First-principles data

We ran r2SCAN+rVV10 on (Ga, V)-codoped t-ZrO2 (P42/nmc) with dopants on 9.38% and 9.38% of cation sites, respectively (stress-free, one quasi-random Zr26Ga3V3O64 cell) (remark: not checked against measurements; the tetragonal cell is distorted, and is tetragonal only on average) and found that its average ion-clamped dielectric constant ε∞ is 5.17.